VBO$_{4}$ (P2$_{1}$/c, monoclinic) by r2SCAN meta-GGA => computed smallest direct band-gap energy E$_{g}$,dir 3.35 eV
Rb$_{2}$Te$_{3}$ (rubidium telluride) (Cmc2$_{1}$, orthorhombic) by HSE06 hybrid DFT => computed smallest direct band-gap energy E$_{g}$,dir 1.20 eV
CuHgBeGaTe$_{4}$ (I$\bar{4}$, tetragonal) by r²SCAN+rVV10 => computed smallest direct band-gap energy E$_{g}$,dir 1.11 eV
WAsS (R$\bar{3}$m, rhombohedral) by HSE06 hybrid DFT => computed smallest direct band-gap energy E$_{g}$,dir 1.22 eV, computed band gap with SOC 0.64 eV
bismuth arsenide (BiAs) (R3c, rhombohedral) by r²SCAN+rVV10 => computed smallest direct band-gap energy E$_{g}$,dir 0.11 eV
LiTlCd$_{2}$Te$_{4}$ (lithium thallium cadmium telluride) (I$\bar{4}$2m, tetragonal) by HSE06 hybrid DFT => computed smallest direct band-gap energy E$_{g}$,dir 1.38 eV
BeSnP$_{2}$ (beryllium tin phosphide) (Pna2$_{1}$, orthorhombic) by r²SCAN+rVV10 => computed smallest direct band-gap energy E$_{g}$,dir 1.13 eV
Be4ON2 (Fd-3m) by HSE06 hybrid DFT => computed smallest direct band-gap energy E$_{g}$,dir 3.35 eV
MgCd$_{2}$P$_{2}$ (magnesium cadmium phosphide) (P$\bar{3}$m1, trigonal) by HSE06 hybrid DFT => computed smallest direct band-gap energy E$_{g}$,dir 1.24 eV, computed band gap with SOC 0.95 eV
strontium metaborate (SrB$_{2}$O$_{4}$) (Pbcn, orthorhombic) by HSE06 hybrid DFT => computed smallest direct band-gap energy E$_{g}$,dir 6.94 eV, computed band gap with SOC 6.83 eV
ScSeS (P2$_{1}$/c, monoclinic) by HSE06 hybrid DFT => computed smallest direct band-gap energy E$_{g}$,dir 1.49 eV, computed band gap with SOC 1.23 eV
Ba$_{2}$CaPd$_{3}$O$_{6}$ (barium calcium palladium oxide) (Fmmm, orthorhombic) by HSE06 hybrid DFT => computed smallest direct band-gap energy E$_{g}$,dir 3.11 eV
Mg3Al2As4 (P-3m1) by HSE06 hybrid DFT => computed smallest direct band-gap energy E$_{g}$,dir 0.92 eV, computed band gap with SOC 0.22 eV
ZnGa2TeS3 (P1) by HSE06 hybrid DFT => computed smallest direct band-gap energy E$_{g}$,dir 2.65 eV, computed band gap with SOC 2.59 eV
Cu$_{2}$GaAlO$_{4}$ (copper gallium aluminum oxide) (C2/c, monoclinic) by HSE06 hybrid DFT => computed smallest direct band-gap energy E$_{g}$,dir 3.02 eV, crystallographic density D$_{x}$ 5.71 g/cm³, ΔE vs. competing phases 6 meV per atom
InGa$_{2}$O$_{4}$F (R$\bar{3}$m, rhombohedral) by HSE06 hybrid DFT => computed smallest direct band-gap energy E$_{g}$,dir 3.96 eV, computed band gap with SOC 3.76 eV
Sr$_{3}$Lu$_{4}$O$_{9}$ (strontium lutetium oxide) (R3, rhombohedral) by HSE06 hybrid DFT => computed smallest direct band-gap energy E$_{g}$,dir 4.74 eV
LaZn$_{3}$AlTi$_{3}$O$_{12}$ (R$\bar{3}$, rhombohedral) by HSE06 hybrid DFT => computed smallest direct band-gap energy E$_{g}$,dir 3.77 eV
Ga$_{4}$O$_{5}$F$_{2}$ (C2/m, monoclinic) by r²SCAN+rVV10 => computed smallest direct band-gap energy E$_{g}$,dir 3.36 eV
Hg5Cd5Te2S8 (C2) by HSE06 hybrid DFT => computed smallest direct band-gap energy E$_{g}$,dir 0.69 eV
Cd(OH)F (P212121) by r2SCAN meta-GGA => computed smallest direct band-gap energy E$_{g}$,dir 2.66 eV
CuIn$_{2}$AsTe$_{2}$ (I$\bar{4}$m2, tetragonal) by HSE06 hybrid DFT => computed smallest direct band-gap energy E$_{g}$,dir 0.63 eV, computed band gap with SOC 0.42 eV
X2-scandium oxyorthosilicate by HSE06 hybrid DFT => computed smallest direct band-gap energy E$_{g}$,dir 6.43 eV
VO[BO$_{2}$F(OH)] (P$\bar{1}$, triclinic) by r²SCAN+U+rVV10 => computed smallest direct band-gap energy E$_{g}$,dir 2.88 eV
Cu2SO4 (I41/amd) by r²SCAN+U+rVV10 => computed smallest direct band-gap energy E$_{g}$,dir 1.59 eV
WO3 (Pnma) by HSE06 hybrid DFT => computed smallest direct band-gap energy E$_{g}$,dir 3.01 eV, crystallographic density D$_{x}$ 7.00 g/cm³ [observed: WO3 (P21/c): smallest direct gap 3.5 eV (direct optical gap, photoelectrochemical); WO3 (γ, monoclinic, distorted ReO3 type, P21/c): density 7.21 g/cm³ (295 K)]
BiZn$_{6}$IO$_{12}$ (R$\bar{3}$, rhombohedral) by HSE06 hybrid DFT => computed smallest direct band-gap energy E$_{g}$,dir 2.71 eV, computed band gap with SOC 2.58 eV
Cs$_{8}$TaNbAs$_{2}$S$_{6}$ (P1, triclinic) by HSE06+D3 => computed smallest direct band-gap energy E$_{g}$,dir 2.65 eV, computed band gap with SOC 2.52 eV, ΔE vs. competing phases 61 meV per atom
NaMn2FeO6 (Pnma) by PBE0 => computed smallest direct band-gap energy E$_{g}$,dir 3.68 eV, crystallographic density D$_{x}$ 4.72 g/cm³
BaSrCuGaO3Se (P4/nmm) by HSE06 hybrid DFT => computed smallest direct band-gap energy E$_{g}$,dir 1.41 eV, computed band gap with SOC 1.32 eV
B$_{3}$ON$_{2}$F (Pnma, orthorhombic) by HSE06 hybrid DFT => computed smallest direct band-gap energy E$_{g}$,dir 6.35 eV
La$_{2}$BeO$_{4}$ (lanthanum beryllium oxide) (P$\bar{6}$m2, hexagonal) by HSE06 hybrid DFT => computed smallest direct band-gap energy E$_{g}$,dir 3.47 eV